Simulation summary

compound & symmetry & case & theory & result \\
\hline
wurtzite AlN & P63mc & C on N's site next to Ti on Al's site, charge 0, C3v symmetry, atom: the defect's C, with 1 Ti and 3 Al as neighbours & PBEsol at r2SCAN's lattice & highest single-atom vibrational wavenumber with all other atoms frozen 751 cm⁻¹ \\
c-BN & - & sulfur-oxygen pair (S$_{N}$–O$_{N}$), charge 0, Cs symmetry, atom: the defect's O, with 3 B as neighbours & PBEsol at r2SCAN's lattice & highest single-atom vibrational wavenumber with all other atoms frozen 804 cm⁻¹ \\
4H-SiC & - & scandium-fluorine pair (Sc$_{Si}$–F$_{C}$), 4H polytype, charge +2, C1 symmetry, atom: the defect's F, with 2 Si and 1 Sc as neighbours & r2SCAN & highest single-atom vibrational wavenumber with all other atoms frozen 422 cm⁻¹; single-atom vibrational frequency along the axis of intermediate stiffness with all other atoms frozen 249 cm⁻¹; single-atom vibrational frequency in the softest direction with all other atoms frozen 205 cm⁻¹ \\
alpha-Al$_{2}$O$_{3}$ & - & copper-nitrogen pair (Cu$_{i}$–N$_{O}$), charge +1, C1 symmetry, atom: the defect's N, with 4 Al and 1 Cu as neighbours & HSE06 at r2SCAN's lattice & highest single-atom vibrational wavenumber in a 80-site cell with one k-point and all other atoms frozen 756 cm⁻¹ \\
beta-Ga$_{2}$O$_{3}$ & C2/m & gallium-site beryllium, charge 0, at a 4-fold site of Ga, Cs symmetry, atom: the defect's Be, with 4 O as neighbours & r2SCAN & highest single-atom vibrational wavenumber with all other atoms frozen 689 cm⁻¹; single-atom vibrational frequency along the axis of intermediate stiffness with all other atoms frozen 630 cm⁻¹; single-atom vibrational frequency in the softest direction with all other atoms frozen 367 cm⁻¹ \\
C & Fd$\bar{3}$m & sulfur-sulfur pair (S$_{C}$–S$_{C}$), charge +1, C2h symmetry, atom: the other of the defect's two S, with 3 C and 1 S as neighbours & r2SCAN & highest single-atom vibrational wavenumber with all other atoms frozen 864 cm⁻¹; single-atom vibrational frequency along the axis of intermediate stiffness with all other atoms frozen 541 cm⁻¹; single-atom vibrational frequency in the softest direction with all other atoms frozen 529 cm⁻¹ \\